First-principles data

According to B2GP-PLYP-D3(BJ)//ωB97X-D3(BJ), the gas-phase dissociation Mo(O)Et → MoEt + O (remark: not checked against measurements) has a bond dissociation energy D_0 of 6.28 eV.